Calculated properties

| crystal | symmetry | system | method | remark | result |
|---|---|---|---|---|---|
| Sr2Sn3Bi3 | R-3m | - | r²SCAN, for the best-conducting or the mean polarisation | - | lowest plasmon energy (best-conducting or mean polarization) 13.02 eV |
| scandium tantalum aluminum carbide Sc₂TaAlC₂ | P6₃/mmc, hexagonal | - | r²SCAN, for the best-conducting or the mean polarisation | above a zero of ε1 at 2.56 eV that is too damped to count | lowest plasmon energy (best-conducting or mean polarization) 16.76 eV |
| yttrium telluride YTe₇ | Pm-3m, cubic | - | r²SCAN, for the best-conducting or the mean polarisation | - | lowest plasmon energy (best-conducting or mean polarization) 17.46 eV |
| Heusler MgNi₂Sb | - | - | r²SCAN, for the best-conducting or the mean polarisation | - | lowest plasmon energy (best-conducting or mean polarization) 1.29 eV |
| intermetallic MgCuAl | Imma, orthorhombic | wavelength: 250, thickness: 10 | PBEsol, for the best-conducting or the mean polarisation | - | lowest plasmon energy (best-conducting or mean polarization) 14.31 eV |
| Ca2ThS3 | P-3m1 | - | r²SCAN, for the best-conducting or the mean polarisation | above a zero of ε1 at 1.88 eV that is too damped to count | lowest plasmon energy (best-conducting or mean polarization) 11.91 eV |
| intermetallic CaSn₄ | Cmmm, orthorhombic | - | r²SCAN, for the best-conducting or the mean polarisation | - | lowest plasmon energy (best-conducting or mean polarization) 13.65 eV |
| Tl2ScSe2 | R-3m | wavelength: 633, thickness: 10 | PBE, for the best-conducting or the mean polarisation | - | lowest plasmon energy (best-conducting or mean polarization) 13.49 eV |
| intermetallic AcAl₂ | P6₃/mmc, hexagonal | - | r²SCAN, for the best-conducting or the mean polarisation | - | lowest plasmon energy (best-conducting or mean polarization) 12.39 eV |
| actinium boride AcB₆ | Im-3m, cubic | - | r²SCAN, for the best-conducting or the mean polarisation | - | lowest plasmon energy (best-conducting or mean polarization) 3.15 eV |
| Li2ZnGe3 | Pmn21 | - | r²SCAN, for the best-conducting or the mean polarisation | above a zero of ε1 at 0.55 eV that is too damped to count | lowest plasmon energy (best-conducting or mean polarization) 15.34 eV |
| intermetallic YPt₂In | Fm-3m, cubic | - | r²SCAN, for the best-conducting or the mean polarisation | above a zero of ε1 at 2.64 eV that is too damped to count | lowest plasmon energy (best-conducting or mean polarization) 12.30 eV |
| intermetallic Li₅Hg₃ | P6₃/mcm, hexagonal | - | r²SCAN, for the best-conducting or the mean polarisation | - | lowest plasmon energy (best-conducting or mean polarization) 7.02 eV |
| intermetallic MgIrAl₂ | Cmcm, orthorhombic | wavelength: 532, thickness: 10 | PBEsol, for the best-conducting or the mean polarisation | - | lowest plasmon energy (best-conducting or mean polarization) 17.53 eV |
| PbNb2CF2 | P-3m1 | - | r²SCAN+rVV10, for the best-conducting or the mean polarisation | - | lowest plasmon energy (best-conducting or mean polarization) 5.04 eV |
| intermetallic Lu₂Cd₃Sn₃ | R-3m, rhombohedral | - | r²SCAN+rVV10, for the best-conducting or the mean polarisation | - | lowest plasmon energy (best-conducting or mean polarization) 13.06 eV |
| zirconium silicide Zr₃Si₂ | P4/mbm, tetragonal | wavelength: 633, thickness: 10 | PBEsol, for the best-conducting or the mean polarisation | - | lowest plasmon energy (best-conducting or mean polarization) 17.37 eV |
| CsAu | P63/mmc | - | r²SCAN+rVV10, for the best-conducting or the mean polarisation | - | lowest plasmon energy (best-conducting or mean polarization) 5.70 eV |
| calcium rhodium silicide CaRhSi | Pnma, orthorhombic | - | r²SCAN, for the best-conducting or the mean polarisation | - | lowest plasmon energy (best-conducting or mean polarization) 15.68 eV |
| intermetallic LiCuAl | Pnma, orthorhombic | wavelength: 633, thickness: 10 | r²SCAN, for the best-conducting or the mean polarisation | - | lowest plasmon energy (best-conducting or mean polarization) 14.59 eV |
| KSrNb2O6 | Fm-3m | - | r²SCAN, for the best-conducting or the mean polarisation | - | lowest plasmon energy (best-conducting or mean polarization) 1.83 eV |
| CaCrC2 | P63/mmc | wavelength: 633, thickness: 10 | PBE, for the best-conducting or the mean polarisation | - | lowest plasmon energy (best-conducting or mean polarization) 9.57 eV |
| intermetallic Lu₂Pt | Pnma, orthorhombic | - | r²SCAN, for the best-conducting or the mean polarisation | - | lowest plasmon energy (best-conducting or mean polarization) 13.89 eV |
| LuRh2In | Fm-3m | - | r²SCAN+rVV10, for the best-conducting or the mean polarisation | - | lowest plasmon energy (best-conducting or mean polarization) 13.97 eV |
| thorium dichloride | R-3m, rhombohedral | - | r²SCAN, for the best-conducting or the mean polarisation | - | lowest plasmon energy (best-conducting or mean polarization) 2.53 eV |
| intermetallic Rh₃InPb₂ | P-6m2, hexagonal | wavelength: 633, thickness: 10 | r²SCAN+rVV10, for the best-conducting or the mean polarisation | - | lowest plasmon energy (best-conducting or mean polarization) 11.64 eV |
| calcium cobalt boride CaCo₂B₂ | I4/mmm, tetragonal | - | r²SCAN, for the best-conducting or the mean polarisation | above a zero of ε1 at 0.83 eV that is too damped to count | lowest plasmon energy (best-conducting or mean polarization) 15.14 eV |
| TaSeS | P63mc | - | r²SCAN, for the best-conducting or the mean polarisation | - | lowest plasmon energy (best-conducting or mean polarization) 0.70 eV |
| zirconium selenide Zr₂Se₃ | C2/m, monoclinic | - | r²SCAN, for the best-conducting or the mean polarisation | - | lowest plasmon energy (best-conducting or mean polarization) 19.43 eV |
| barium rhodium hydride BaRhH₂ | P4/mmm, tetragonal | wavelength: 633, thickness: 10 | r²SCAN+rVV10, for the best-conducting or the mean polarisation | - | lowest plasmon energy (best-conducting or mean polarization) 10.94 eV; photon energy at which the interband ε2 reaches 1 for the best-conducting or the mean polarization 0.68 eV |
| intermetallic LuPt₂ | Fd-3m, cubic | - | r²SCAN, for the best-conducting or the mean polarisation | above a zero of ε1 at 1.24 eV that is too damped to count | lowest plasmon energy (best-conducting or mean polarization) 13.87 eV |
| intermetallic LiMgSn | P6₃/mmc, hexagonal | - | r²SCAN+rVV10, for the best-conducting or the mean polarisation | - | lowest plasmon energy (best-conducting or mean polarization) 12.38 eV |